Simulation summary

TiHf2Ba3O9 (P-3m1) by r²SCAN -> mean force-constant self-term for Ba 113 N/m, mean force-constant self-term for Hf 355 N/m, mean force-constant self-term for Ti 279 N/m, mean force-constant self-term for O 164 N/m
Ti4ZnN3 (P6_3/mmc) by r²SCAN -> energy below which phonons contribute half of the electrical resistivity at 77 K 8.3 meV